Calculated properties

[PBE] Pb₂NbTiO₆ in P4/mmm, uniaxially strained by +1% along [110]: mean transverse strain = -0.339 %
[LDA] RuNiAl₂ in P4/mmm, uniaxially strained by +1.2% along [001]: mean transverse strain = -0.349 %
[PBEsol] Li₂MgMn₃O₈ in R3̄m, uniaxially strained by +1.2% along [0001]: mean transverse strain = -0.186 %
[LDA] Na2MgCd in P63/mmc, +4.5% uniaxial strain along [1-100]: mean transverse strain = -1.676 %
[PBEsol] cinnabar HgTe, uniaxially strained by -1.5% along [11̄00]: mean transverse strain = 0.501 %
[PBE] Fe2Co3Pt3 in P-4m2, -1.2% uniaxial strain along [001]: mean transverse strain = 0.455 %
[PBEsol] HfZrN₂ in P6̄m2, uniaxially strained by +1.6% along [11̄00]: mean transverse strain = -0.333 %
[PBE+D3(BJ)] AlBNP in P6̄m2, uniaxially strained by -4.5% along [112̄0]: mean transverse strain = 0.690 %
[PBE] In₂GaAsSb₂ in P3m1, uniaxially strained by -1% along [11̄00]: mean transverse strain = 0.289 %
[PBEsol] Sc₆NiTe₂ in P6̄2m, uniaxially strained by -1.6% along [112̄0]: mean transverse strain = 0.624 %
[PBE] Na4LiBr5 in I4/mmm, -1% uniaxial strain along [001]: mean transverse strain = 0.231 %
[PBE] TiSiC₂ in P3m1, uniaxially strained by -3% along [0001]: mean transverse strain = 0.784 %
[PBEsol] CdZnO2 in P3m1, +0.75% uniaxial strain along [0001]: mean transverse strain = -0.319 %
[PBEsol] InAlO₃ in R3c, uniaxially strained by +2% along [11̄00]: mean transverse strain = -0.586 %
[PBEsol] Ga₆AlAs₇ in R3m, uniaxially strained by -3% along [11̄00]: mean transverse strain = 0.747 %
[PBEsol] GeSiCSn in P3m1, uniaxially strained by +1.2% along [0001]: mean transverse strain = -0.151 %